compound, system, theory, remark, result
substitutional nitrogen impurity (N_O) in low-density (5.24 g cm⁻³) amorphous InGaZnO4, "oxygen position formerly bound to gallium (1.91 Å), zinc (1.95 Å) and indium (2.17 Å)", HSE06 (relaxed in HSE06), "a learned potential made the glass; not checked against measurements, and a related check on crystals missed; one site in one model", charge-state transition level (+/0) under the CBM 1.83 eV; charge-state transition level (0/-) under the CBM 1.15 eV; charge-state transition level (+/-) referenced to the VBM 1.24 eV; charge-state transition level (+/0) referenced to the VBM 0.90 eV; charge-state transition level (0/-) referenced to the VBM 1.58 eV
O_i in a-In-Ga-Zn-O (In:Ga:Zn = 2:1:3), "at a site where it rests at charge 0 as a peroxide ion, with O bonded to Ga at 1.91 Å, In at 2.38 Å, and O bonded to Zn at 2.01 Å, Zn at 2.02 Å, Zn at 2.15 Å", HSE06 (relaxed in HSE06), "a learned potential made the glass; not checked against measurements, and a related check on crystals missed; the RPA puts such levels lower in energy; one site in one model; includes a lasting rearrangement of the glass", charge-state transition level (0/2-) under the CBM 0.80 eV
N dopant at the O site of amorphous In-Ga-O with cation ratio In:Ga = 2:1, "first shell of the O site before the defect is introduced: Ga at 1.83 Å, In at 2.11 and 2.19 Å", HSE06 (relaxed in HSE06), "a learned potential made the glass; not checked against measurements, and a related check on crystals missed; one site in one model", charge-state transition level (+/0) under the CBM 0.93 eV; charge-state transition level (0/-) under the CBM 0.39 eV; charge-state transition level (+/-) referenced to the VBM 1.90 eV; charge-state transition level (+/0) referenced to the VBM 1.64 eV; charge-state transition level (0/-) referenced to the VBM 2.17 eV
interstitial O in amorphous Ga-Zn oxide (Ga:Zn = 2:1), "at a site where it rests at charge 0 as a peroxide ion, with O bonded to Ga at 1.89 Å, Ga at 2.00 Å, Zn at 2.45 Å, and O bonded to Zn at 1.97 Å, Ga at 2.07 Å", r2SCAN meta-GGA, "a learned potential made the glass; not checked against measurements, and a related check on crystals missed; a single hole may be bound too weakly; one site in one model", charge-state transition level (0/-) under the CBM 0.97 eV; charge-state transition level (-/2-) under the CBM 1.41 eV; charge-state transition level (0/-) referenced to the VBM 1.07 eV; charge-state transition level (-/2-) referenced to the VBM 0.62 eV